crystal & symmetry & method & enthalpy of formation [eV/atom] \\
\hline
Al2InAs3 & Pmn2_1 & r2SCAN+rVV10 & -0.51 \\